Compound, Symmetry, Case, Method, Remark, Result, measured
Sn2Mg5, C2/c, "neutral tin vacancy (VSn), 28-atom cell, Mg-rich", SCAN+rVV10, doubtful: it includes the strain energy of another functional's geometry, formation energy E_f 1.09 eV, -
Cu4Pt, I4/m, "(001) slab, 5.5 Å film", hybrid DFT (HSE06), -, calculated band gap 0.00 eV, -
Ta2Ti2C3, P-1, "scandium-for-tantalum substitution (ScTa), 1 in 8", SevenNet-l3i5 (machine-learned potential), -, substitution energy -0.24 eV, -
Sc5Ir6Sn, C2/m, "Ti substituting for Sc (site 2 of 3), 1 in 10", r²SCAN+SOC, -, substitution energy 0.45 eV, -
TlY2CsSe4, P-6m2, "(11-20) slab, 4.1 Å film", optPBE-vdW, -, ionisation energy 5.33 eV, -
TaIr2Cu, I4/mmm, "neutral Ta-on-Cu antisite, 32-atom cell, from the pure elements", DFT (r2SCAN), -, formation energy E_f -0.87 eV, -
SnPbS3, Pnma, "aluminum-for-tin substitution (AlSn), 1 in 8", hybrid DFT (HSE06), -, calculated width of the largest electronic gap close to E_F 1.499 eV; calculated energy gap between occupied and unoccupied states 0.000 eV, "undoped SnPbS3 (orthorhombic, Pnma): band gap 1.05 eV"
HgCd2Mg3Te6, P3m1, "bismuth-for-mercury substitution (BiHg), 1 in 4", r²SCAN+D4, -, calculated width of the largest electronic gap close to E_F 0.851 eV; calculated energy gap between occupied and unoccupied states 0.000 eV, -